HSE06 gives Ta2GeO6 (#9) a theoretical largest gap near EF of 3.380 eV and a theoretical gap between the highest occupied and lowest unoccupied levels of 3.380 eV.
r²SCAN gives the V(Ru)^{0} defect (site 4 of 4) in TaNbRu4Rh2 (#25) (32-atom cell) a density of states N(E) averaged over approximately EF ± 0.4 eV of 0.912 states/eV per atom.
HISS gives the (11-20) surface of SrZn2F6 (P-31m) (5.3 Å film) a theoretical energy gap of 8.00 eV.
r²SCAN predicts that the Cu(Hf) defect in HfSe3 (#11) (1 in 8) (remark: doubtful: it includes the strain energy of another functional's geometry) has a ΔE_sub of 5.57 eV.
HSE06 gives a (010)-oriented Ti4Ni2P3 surface (#38) (21.4 Å film) a theoretical energy gap of 0.00 eV.
r²SCAN predicts that In4TeS3 (#6) has a conduction-band effective mass of 0.35 mₑ.
r²SCAN predicts that Ag2WSe4 (I-42m) (remark: doubtful: it includes the strain energy of another functional's geometry) has a formation energy from the elements of -0.28 eV atom⁻¹.
vdW-DF3-opt2 gives the C(i)^{0} defect in Hf6CN (#163) (32-atom cell, from the pure elements) (remark: doubtful: it includes the strain energy of another functional's geometry) a formation enthalpy of -1.76 eV.
BLYP predicts that Sb substituting for Y in scheelite-type YVO4 (I41/a) (1 in 4) has a theoretical largest gap near EF of 2.214 eV and a theoretical gap between the highest occupied and lowest unoccupied levels of 2.214 eV. In the lab, undoped YVO4 (I41/amd) shows a band gap of 3.5 eV.
HSE06 predicts that the V(O)^{0} defect (site 1 of 4) in K3BiO4 (#2) (32-atom cell) has a theoretical largest gap near EF of 2.075 eV and a theoretical gap between the highest occupied and lowest unoccupied levels of 2.075 eV.
PBEsol gives Zr substituting for V in Nb7V (I4/mmm) (1 in 4) a density of states N(E) averaged over approximately EF ± 0.4 eV of 1.433 states/eV per atom.
HSE06 predicts that K2Cu2Si3C (#107) has a theoretical energy gap of 1.01 eV.
r²SCAN gives InAl3N4 (#65) a length of lattice vector a of 5.985 Å, a unit-cell edge length b of 8.446 Å and a cell length c of 2.978 Å.
r²SCAN+D3(BJ) predicts that an isolated sheet of Hf2PtS3Se3 (#8) (1 layer) has a formation energy from the elements of -1.16 eV atom⁻¹.
r²SCAN predicts that a (010)-oriented CrAu8Ag2 surface (#2) (9.8 Å film) (remark: not the ground state) has a spin polarisation near the Fermi level of 8.50 % and a maximum local spin moment of 3.966 Bohr magnetons.
PBEsol gives a (101)-oriented BeAg2I4 surface (#121) (5.6 Å film) a CBM depth below vacuum of 2.98 eV.